Computed values

SiHCl3* → SiCl3* + H* on F-precovered, Si-terminated TaSi2(10-12) (15.7 F/nm²), A = 1.53 nm²; harmonic transition-state theory on rev-vdW-DF2 (remark: this method missed its lab check on clean surfaces' barriers; the surface itself rearranges; the layer rearranges into a lower form than its reference; the layer has a lower arrangement that the search missed; counts from the reactant's rearranged layer; the top may be too high, as its layer is in a higher form than the reactant's; the search may have missed a lower arrangement of the layer; may include a further rebuilding of the surface; may be too fast, as any rise to the separated fragments isn't counted); lg(k_fwd/s⁻¹) at 200 °C: -9.1; lg(k_fwd/s⁻¹) at 300 °C: -5.3; lg(k_fwd/s⁻¹) at 400 °C: -2.7
zinc-blende GaAs in F-43m, Si on As's site next to a vacancy of As, net spin 0 μB at charge 0 and 1 μB at charge -1; HSE06 (remark: one charge is never the lowest (negative U); such energies were too low in their lab check); E_abs for electron photoemission to the conduction band from q = -1 (vertical): 0.63 eV; vertical emission energy for radiative capture of a hole by the defect in charge state -1: 0.72 eV
clean GaSb (110) facet, reaction CCl4(g) → CCl3* + Cl* (dissociative adsorption; CCl3 goes to the Sb atom and Cl to the Ga atom) at two bonded surface atoms (bare Ga and bare Sb), surface supercell of 1.58 nm²; RPBE//r2SCAN+rVV10 (remark: not checked against measurements); binding energy before reaction (negative if bound): 0.29 eV; reaction energy ΔE, separated reactants → product: -0.95 eV
amorphous In-Ga-O with In:Ga = 3:1, metal with a share of the trapped electrons at an O vacancy holding one H (charge -1; with two electrons trapped on metals); LAK on r2SCAN geometries (remark: such values missed their lab check, which had only other elements; a learned potential made the glass; most sites may ionize in a larger cell; some sites aren't minima in HSE06; some sites include a lasting rearrangement of the glass; most sites are probably less stable than at charge +1); average absolute ¹¹⁵In quadrupole coupling constant C_Q for the 6 sites where In is bonded to 5 O: 151 MHz
decomposition of HI* to H* and I* on the (110) surface of Mo3Si, Si-terminated and precovered with 6.7 I per nm², A = 1.35 nm²; r2SCAN+rVV10//rev-vdW-DF2 (remark: the same calculation in rev-vdW-DF2 missed its lab check on clean surfaces' barriers); transition-state energy relative to the adsorbed reactant: 0.52 eV; activation energy of the reverse reaction from the separately adsorbed products: 0.70 eV
the gas-phase abstraction ScCp2Cl + H → ScCp2 + HCl; ωB97M-V//ωB97X-D3(BJ) (remark: this method missed its lab check on transition metals' reaction enthalpies); 298 K reaction enthalpy: 49.2 kJ/mol; reaction free energy ΔG at 100 °C and 1 bar: 33.8 kJ/mol; reaction free energy ΔG at 200 °C and 1 bar: 30.6 kJ/mol; reaction free energy ΔG at 300 °C and 1 bar: 27.6 kJ/mol; reaction free energy ΔG at 400 °C and 1 bar: 24.9 kJ/mol
breaking of the Al-As bond in a cluster model of AlAs, Al(OH)2(H2O)-AsH2, on reaction with HF in the aqueous phase, 3 additional explicit waters, etchant concentration 1 mol/L, via initial coordination of the entering group to the metal; LC-ωPBE-D3(BJ)/SMD//B3LYP-D4 (remark: this method missed its lab check; includes the metal's uptake of water; the metal may hold too few waters); Gibbs free energy of the product complex relative to the separated reactants at 25 °C: -108.2 kJ/mol
amorphous In-Ga-Zn oxide (In:Ga:Zn = 1:1:2), 36 Zn atoms, defect-free, quenched sample 8; r2SCAN (remark: not checked against measurements; a learned potential made the glass); std dev of initial-state ΔBE(Zn 1s) over atomic sites: 0.28 eV; most negative initial-state Zn 1s XPS chemical shift from the mean binding energy: -0.55 eV; maximum initial-state Zn 1s binding-energy shift relative to the mean over these atoms: 0.52 eV